Q: What does transition-state theory on r2SCAN+rVV10 give for the reaction Ru(acac)2(CO)2 → Ru(acac)(CO)2* + acac* (with further changes of bonds; Ru(acac)2(CO)2 = bis(acetylacetonato)dicarbonylruthenium) on bare C54-TiSi2(001) (1.57 nm² cell, gas at 10 Pa) (remark: this method missed its lab check on sticking probabilities; a higher saddle may lie on the way; a lower, reacted state exists; crowded by its periodic images; other bonds change too; the slab has a lower form)?
A: The lg(k_rev/s⁻¹), T = 250 °C is 3.6.

Task: estimate the transition-state theory on ωB97M-V//r2SCAN+rVV10 result for the reaction O-H* + HfCp2Cl2 → O-Hf(C5H5)Cl2* + CpH (HfCp2Cl2 = dichlorobis(cyclopentadienyl)hafnium) on hydroxylated monoclinic ZrO2(-111) with 4.5 bridging OH nm⁻² (1.33 nm² cell, gas at 10 Pa) (remark: r2SCAN+rVV10 missed its lab check on sticking probabilities; a higher saddle may lie on the way; a lower path may exist; other bonds change too; with estimated vibrations).
Answer: lg(k_rev/s⁻¹), T = 250 °C 7.4 and log10 of the reactive sticking probability at 250 °C -3.4

Q: What does transition-state theory on r2SCAN+rVV10 give for the reaction RuO4 → RuO3* + O* at a full inhibitor layer of 1,3-dimethylimidazol-2-ylidene (bound by IMe → C5H7N2* + ½ H2; 3.4 per nm²) on bare TiN(100) (1.78 nm² cell, gas at 10 Pa) (remark: not checked against measurements; from a constrained structure, not a true saddle; its electronic state is in doubt; other bonds change too; with estimated vibrations)?
A: The lg(k_rev/s⁻¹), T = 250 °C is 6.8 and the log10 of the reactive sticking probability at 250 °C is 0.0.

Q: What does transition-state theory on r2SCAN+rVV10 give for the reaction Ta(NMe2)5 → C10H29N5Ta* + H* (by C-H scission; Ta(NMe2)5 = pentakis(dimethylamido)tantalum) at a full inhibitor layer of acetic acid (bound by AcOH → C2H3O2* + ½ H2; 7.6 per nm²), less one molecule per cell, on clean Ru(0001) (1.57 nm² cell, gas at 10 Pa) (remark: not checked against measurements; a product has no bond to the surface, and might desorb; with estimated vibrations)?
A: The lg(k_rev/s⁻¹), T = 250 °C is 3.1.

Task: estimate the transition-state theory on optB88-vdW//r2SCAN+rVV10 result for the reaction Ta(NMe2)5 → Ta(NMe2)4* + NMe2* (Ta(NMe2)5 = pentakis(dimethylamido)tantalum) at a full inhibitor layer of bis(dimethylamino)dimethylsilane (bound by SiMe2(NMe2)2 → SiC4H12N* + C2H6N*; 1.3 per nm²) on clean W(110) (1.48 nm² cell, gas at 10 Pa) (remark: not checked against measurements; a product has no bond to the surface, and might desorb; the inhibitors move aside, over an unknown barrier; with estimated vibrations).
Answer: lg(k_rev/s⁻¹), T = 250 °C -6.2

Q: What does transition-state theory on HSE06-D3(BJ)//r2SCAN+rVV10 give for the reaction O-H* + HfCl4 → O-HfCl3* + HCl at a full inhibitor layer of acetic acid (bound by AcOH + OH* → C2H3O2* + H2O; 3.9 per nm²), less one molecule per cell, on a-Ta2O5 with a surface OH coverage of 4.7 per nm² (1.27 nm² cell, gas at 10 Pa) (remark: not checked against measurements; one patch of a glass that a learned potential made; other bonds change too; the slab has a lower form; with estimated vibrations)?
A: The lg(k_rev/s⁻¹), T = 250 °C is 9.0, the k_B T² d ln k_des/dT for the gaseous product at 250 °C is 0.47 eV and the log10(k_des/s⁻¹) of the gaseous product at 250 °C is 10.9.

Task: estimate the transition-state theory on HSE06-D3(BJ)//r2SCAN+rVV10 result for the reaction O-H* + MoCl5 → O-MoCl4* + HCl on amorphous TiO2 with 4.1 OH per nm² (1.46 nm² cell, gas at 10 Pa) (remark: r2SCAN+rVV10 missed its lab check on sticking probabilities; one patch of a glass that a learned potential made; with estimated vibrations).
Answer: lg(k_rev/s⁻¹), T = 250 °C 3.8 and log10 of the reactive sticking probability at 250 °C 0.0

Q: What does transition-state theory on ωB97M-V//r2SCAN+rVV10 give for the reaction O-H* + Mo(NtBu)2(NMe2)2 → O-Mo(NtBu)2(NMe2)* + HNMe2 (Mo(NtBu)2(NMe2)2 = bis(tert-butylimido)bis(dimethylamido)molybdenum) at a full inhibitor layer of bis(dimethylamino)dimethylsilane (bound by SiMe2(NMe2)2 + H* → SiC4H12N* + C2H7N; 1.8 per nm²), less one molecule per cell, on a-Al2O3 with a surface OH coverage of 7.2 per nm² (1.11 nm² cell, gas at 10 Pa) (remark: not checked against measurements; from a constrained structure, not a true saddle; one patch of a glass that a learned potential made; the slab has a lower form; the top may be a constrained point on the way into the layer; with estimated vibrations)?
A: The lg(k_rev/s⁻¹), T = 250 °C is 5.7 and the log10 of the reactive sticking probability at 250 °C is -2.0.